{"compound": "ordered Mg₀.₅Hg₀.₅S", "space_group": "Cm", "method": "r2SCAN", "mean on-site interatomic force constant (IFC) for Mg [N/m]": 109, "mean on-site interatomic force constant (IFC) for Hg [N/m]": 69, "mean on-site interatomic force constant (IFC) for S [N/m]": 119}
{"compound": "dreyerite (BiVO₄)", "method": "r2SCAN", "mean on-site interatomic force constant (IFC) for Bi [N/m]": 132, "mean on-site interatomic force constant (IFC) for V [N/m]": 763, "mean on-site interatomic force constant (IFC) for O [N/m]": 207}